DFT results

compound; space group; system; lab value; functional; remark; result
CrKP₂S₇; C2, no. 5; -; -; PET-OMat-S (machine-learned potential); -; formation energy -0.6 eV/atom
SiGe5N8; Pm; +1.5% biaxial strain in the (010) plane; -; DFT-LDA; doubtful; hole mass (harmonic mean over directions) 4.030 m_e
ordered Si₀.₅Ge₀.₅; P6₃mc, no. 186; constrained to the SiSn lattice; Si0.5Ge0.5 (alloy, amorphous): optical gap = 1.43 eV (film, hydrogenated a-Si,Ge:H, about 50 at.% Ge, magnetron sputtered, Tauc plot); hybrid DFT (HSE06); -; calculated band gap 0.0 eV
Ir3PdFe3; R3; -; -; PET-OMat-S (machine-learned potential); -; formation energy 0.0 eV/atom